formula & symmetry & system & method & remark & result \\
\hline
BN & F-43m & As on B's site, charge +2, no free-carrier scattering, 1e20 defects/cm³ & PBEsol (partly with r2SCAN force constants) + T-matrix and Boltzmann transport & the same calculation in r2SCAN missed its lab check on dopants that give free carriers; the defect's scattering is probably a little low; from a small supercell, whose images affect the defect strongly & phonon thermal conductivity at 300 K with defect-induced force-constant changes but no mass difference 658 W/m·K \\
cubic magnesium oxide & Fm3̄m & substitutional carbon on the magnesium site, q = -2, spin moment 2 μB, C relaxed off-site into an interstitial-vacancy-like configuration, without phonon-carrier scattering & PBEsol (partly with r2SCAN force constants) + T-matrix and Boltzmann transport & the same calculation in r2SCAN missed its lab check on dopants that give free carriers; the defect's scattering is probably a little low; leaves out scattering by the defect's spin or reorientation & lattice heat conductivity for 1 × 10¹⁷ defects per cubic centimetre at 300 K 54.2 W/m·K; κ_lat(300 K) at a defect concentration of 1×10¹⁸ cm⁻³ 53.7 W/m·K; kL (300 K, defect conc. 1e19 cm⁻³) 49.6 W/m·K; lattice contribution to the thermal conductivity at 300 K with 1 × 10²⁰ defects per cm³ 31.3 W/m·K; lattice part of the thermal conductivity at 300 K with 1 × 10²¹ defects per cm³ 11.0 W/m·K \\
diamond-cubic germanium & Fd3̄m & silicon in an interstitial position, charge state +2, free-carrier scattering neglected & HSE06 (partly with r2SCAN force constants) + T-matrix and Boltzmann transport & the same calculation in r2SCAN missed its lab check on dopants that give free carriers; from a small supercell, whose images affect the defect strongly & lattice heat conductivity for 1 × 10¹⁷ defects per cubic centimetre at 300 K 66.4 W/m·K; κ_lat(300 K) at a defect concentration of 1×10¹⁸ cm⁻³ 65.9 W/m·K; kL (300 K, defect conc. 1e19 cm⁻³) 61.8 W/m·K; lattice contribution to the thermal conductivity at 300 K with 1 × 10²⁰ defects per cm³ 46.5 W/m·K; lattice part of the thermal conductivity at 300 K with 1 × 10²¹ defects per cm³ 26.7 W/m·K \\
zinc-blende boron arsenide & - & substitutional antimony on the boron site, defect conc. 1E20/cm³, charge 0 & HSE06 (partly with r2SCAN force constants) + T-matrix and Boltzmann transport & the same calculation in r2SCAN missed its lab check; rough, as its electronic state depends on the k-points; rough, as an atom is too loosely held to be harmonic; the force constants are rough & lattice thermal conductivity at 300 K with a boundary scattering length of 20 nm 17.4 W/m·K; lattice thermal conductivity at 300 K with a boundary scattering length of 100 nm 40.2 W/m·K; lattice thermal conductivity at 300 K with a boundary scattering length of 1000 nm 63.6 W/m·K \\
diamond (carbon) & - & substitutional chlorine atom, -1 charge state with 2 unpaired e⁻, excluding scattering by free carriers & HSE06 (partly with r2SCAN force constants) + T-matrix and Boltzmann transport & the same calculation in r2SCAN missed its lab check on dopants that give free carriers; leaves out scattering by the defect's spin or reorientation; rough, as it's largely extrapolated to long waves; from a small supercell, whose images affect the defect strongly & lattice part of the thermal conductivity at 300 K with 1 × 10²¹ defects per cm³ 236 W/m·K \\
corundum-type gallium oxide & - & substitutional silicon on the gallium site, defect charge +1, conc. 1E20 cm-3, w/o free-carrier scattering, directional avg. & HSE06 (partly with r2SCAN force constants) + T-matrix and Boltzmann transport & the same calculation in r2SCAN missed its lab check on dopants that give free carriers & LTC at 300 K with the defect modelled solely by its mass difference ΔM 14.4 W/m·K \\
bromellite (beryllium oxide) & - & substitutional lithium on the beryllium site, defect charge -1, conc. 1E20 cm-3, w/o free-carrier scattering, directional avg. & r2SCAN + T-matrix and Boltzmann transport & this method missed its lab check on dopants that give free carriers; the defect's scattering is probably a little low & phonon thermal conductivity at 300 K with defect-induced force-constant changes but no mass difference 225 W/m·K \\
wurtzite zinc oxide & P6₃mc & substitutional germanium on the zinc site, defect charge +2, conc. 1E20 cm-3, w/o free-carrier scattering, directional avg. & HSE06 (partly with r2SCAN force constants) + T-matrix and Boltzmann transport & the same calculation in r2SCAN missed its lab check on dopants that give free carriers; the defect's scattering is probably a little low & lattice thermal conductivity at 300 K with a boundary scattering length of 20 nm 9.22 W/m·K; lattice thermal conductivity at 300 K with a boundary scattering length of 100 nm 17.5 W/m·K; lattice thermal conductivity at 300 K with a boundary scattering length of 1000 nm 29.6 W/m·K \\
wurtzite gallium nitride & - & substitutional nickel on the gallium site, charge q = 0, 2S = 3, n_def = 1×10²⁰ cm⁻³ & r2SCAN + T-matrix and Boltzmann transport & this method missed its lab check; leaves out scattering by the defect's spin or reorientation & κL (⊥ c, 300 K) 218 W/m·K; c-axis lattice thermal conductivity κL at 300 K 220 W/m·K \\
β-silicon nitride & - & substitutional germanium on the silicon site, Ge relaxed into a vacancy–Ge_i-like complex with q = -2, phonon–electron scattering omitted, directional avg. & PBEsol (partly with r2SCAN force constants) + T-matrix and Boltzmann transport & the same calculation in r2SCAN missed its lab check on dopants that give free carriers; the defect's scattering is probably a little low; may not be converged in the phonon mesh; this method makes the pure crystal's conductivity far too high & lattice heat conductivity for 1 × 10¹⁷ defects per cubic centimetre at 300 K 162 W/m·K; κ_lat(300 K) at a defect concentration of 1×10¹⁸ cm⁻³ 158 W/m·K; kL (300 K, defect conc. 1e19 cm⁻³) 129 W/m·K; lattice contribution to the thermal conductivity at 300 K with 1 × 10²⁰ defects per cm³ 65.3 W/m·K \\
4H-silicon carbide & P6₃mc & substitutional oxygen on the carbon site, 4H, hex. C site, net charge +2, 1E+20 defects/cc, excl. free-carrier scattering, orientation avg. & PBEsol (partly with r2SCAN force constants) + T-matrix and Boltzmann transport & the same calculation in r2SCAN missed its lab check on dopants that give free carriers & LTC at 300 K with the defect modelled solely by its mass difference ΔM 421 W/m·K \\
zinc-blende GeSi & F-43m & Mn on Ge's site, ordered model, neutral, 3 unpaired electrons & HSE06 (partly with r2SCAN force constants) + T-matrix and Boltzmann transport & the same calculation in r2SCAN missed its lab check; leaves out scattering by the defect's spin or reorientation; rough, as its electronic state depends on the k-points; the real, disordered material conducts heat much less well & lattice heat conductivity for 1 × 10¹⁷ defects per cubic centimetre at 300 K 130 W/m·K; κ_lat(300 K) at a defect concentration of 1×10¹⁸ cm⁻³ 114 W/m·K; kL (300 K, defect conc. 1e19 cm⁻³) 74.9 W/m·K; lattice contribution to the thermal conductivity at 300 K with 1 × 10²⁰ defects per cm³ 31.4 W/m·K; lattice part of the thermal conductivity at 300 K with 1 × 10²¹ defects per cm³ 9.68 W/m·K \\
bixbyite indium oxide & - & substitutional nitrogen on the oxygen site, 1 × 10²⁰ cm⁻³ neutral defects, each with 1 unpaired spin & PBEsol (partly with r2SCAN force constants) + T-matrix and Boltzmann transport & the same calculation in r2SCAN missed its lab check; leaves out scattering by the defect's spin or reorientation & lattice thermal conductivity at 300 K with a boundary scattering length of 20 nm 3.49 W/m·K; lattice thermal conductivity at 300 K with a boundary scattering length of 100 nm 5.72 W/m·K; lattice thermal conductivity at 300 K with a boundary scattering length of 1000 nm 9.47 W/m·K \\
rhombohedral indium gallium zinc oxide & R3m & substitutional cobalt on the indium site, ordered model, charge q = 0, n_def = 1×10²⁰ cm⁻³ & r2SCAN + T-matrix and Boltzmann transport & this method missed its lab check; the real, disordered material conducts heat much less well & κL (⊥ c, 300 K) 25.1 W/m·K; c-axis lattice thermal conductivity κL at 300 K 18.8 W/m·K \\
wurtzite aluminum nitride & P6₃mc & substitutional molybdenum on the aluminum site, defect density 1e20 cm-3, +1 charge state, 2 unpaired spins, electron-phonon scattering not included & HSE06 (partly with r2SCAN force constants) + T-matrix and Boltzmann transport & the same calculation in r2SCAN missed its lab check on dopants that give free carriers; the defect's scattering is probably a little low; leaves out scattering by the defect's spin or reorientation & κL (⊥ c, 300 K) 134 W/m·K; c-axis lattice thermal conductivity κL at 300 K 130 W/m·K \\
sapphire (alumina) & - & substitutional yttrium on the aluminum site, charge state 0, defect concentration 1×10²⁰ cm⁻³, orientational average & PBEsol (partly with r2SCAN force constants) + T-matrix and Boltzmann transport & the same calculation in r2SCAN missed its lab check & LTC at 300 K with the defect modelled solely by its mass difference ΔM 30.0 W/m·K; phonon thermal conductivity at 300 K with defect-induced force-constant changes but no mass difference 29.3 W/m·K \\
zinc-blende gallium arsenide & F4̄3m & substitutional phosphorus on the gallium site, +1 charge state with 1 unpaired e⁻, excluding scattering by free carriers & HSE06 (partly with r2SCAN force constants) + T-matrix and Boltzmann transport & the same calculation in r2SCAN missed its lab check on dopants that give free carriers; the defect's scattering is probably a little low; leaves out scattering by the defect's spin or reorientation; from a small supercell, whose images affect the defect strongly & lattice heat conductivity for 1 × 10¹⁷ defects per cubic centimetre at 300 K 45.9 W/m·K; κ_lat(300 K) at a defect concentration of 1×10¹⁸ cm⁻³ 43.6 W/m·K; kL (300 K, defect conc. 1e19 cm⁻³) 33.9 W/m·K; lattice contribution to the thermal conductivity at 300 K with 1 × 10²⁰ defects per cm³ 17.4 W/m·K; lattice part of the thermal conductivity at 300 K with 1 × 10²¹ defects per cm³ 5.41 W/m·K \\
c-boron phosphide & - & substitutional yttrium on the boron site, neutral, Y relaxed off-center, defect concentration 1 × 10²⁰ cm⁻³ & HSE06 (partly with r2SCAN force constants) + T-matrix and Boltzmann transport & the same calculation in r2SCAN missed its lab check; may not be converged in the phonon mesh; from a small supercell, whose images affect the defect strongly & LTC at 300 K with the defect modelled solely by its mass difference ΔM 168 W/m·K; phonon thermal conductivity at 300 K with defect-induced force-constant changes but no mass difference 160 W/m·K \\
ZB indium phosphide & - & aluminum in an interstitial position, defects of charge +3 at 1 × 10²⁰ cm⁻³, no scattering by free electrons or holes & PBEsol (partly with r2SCAN force constants) + T-matrix and Boltzmann transport & the same calculation in r2SCAN missed its lab check on dopants that give free carriers; the defect's scattering is probably a little low & κ_lat at 300 K with defect-induced IFC changes alone (defect mass set to zero) 20.3 W/m·K \\
rutile SnO2 & P42/mnm & C on Sn's site, neutral, C relaxed off the site, like an interstitial beside a vacancy, 1e20 defects/cm³, averaged over directions & HSE06 (partly with r2SCAN force constants) + T-matrix and Boltzmann transport & the same calculation in r2SCAN missed its lab check & LTC at 300 K with the defect modelled solely by its mass difference ΔM 40.6 W/m·K; phonon thermal conductivity at 300 K with defect-induced force-constant changes but no mass difference 23.2 W/m·K \\
zinc-blende indium arsenide & F4̄3m & substitutional silicon on the indium site, defects of charge +1 at 1 × 10²⁰ cm⁻³, no scattering by free electrons or holes & r2SCAN + T-matrix and Boltzmann transport & this method missed its lab check on dopants that give free carriers; the host's gap nearly or wholly closes in this functional & LTC at 300 K with the defect modelled solely by its mass difference ΔM 19.5 W/m·K \\
zinc-blende aluminum arsenide & - & substitutional zirconium on the aluminum site, defects of charge +1 at 1 × 10²⁰ cm⁻³, no scattering by free electrons or holes & PBEsol (partly with r2SCAN force constants) + T-matrix and Boltzmann transport & the same calculation in r2SCAN missed its lab check on dopants that give free carriers; the defect's scattering is probably a little low & lattice thermal conductivity at 300 K with a boundary scattering length of 20 nm 5.83 W/m·K; lattice thermal conductivity at 300 K with a boundary scattering length of 100 nm 11.0 W/m·K; lattice thermal conductivity at 300 K with a boundary scattering length of 1000 nm 17.8 W/m·K \\
diamond cubic silicon & Fd3̄m & substitutional tantalum atom, -1 charge state with 2 unpaired e⁻, excluding scattering by free carriers & r2SCAN + T-matrix and Boltzmann transport & this method missed its lab check on dopants that give free carriers; leaves out scattering by the defect's spin or reorientation; rough, as it's largely extrapolated to long waves & lattice part of the thermal conductivity at 300 K with 1 × 10²¹ defects per cm³ 15.6 W/m·K \\